DFT results

formula; symmetry; method; n-type Fermi-level pinning position below the conduction band edge [eV]; p-type dopability limit above the valence band edge [eV]
orthorhombic Li4P4Sr3; Immm; the study of doping limits (r2SCAN, against HSE06's band edges); -0.248; -0.62